First-principles data

defect chalcopyrite ZnGa2S4, (100) surface by r2SCAN meta-GGA -> ionisation energy 6.5 eV
Cu2FeSnSe4 (space group I-42m, tetragonal), (001) surface by r2SCAN meta-GGA -> ionisation energy 5.0 eV